Calculated properties

* Y4SeO2 in R-3m, (11-20) biaxial strain, ε = -0.5%: HSE06 volume per atom 19.3 A^3/atom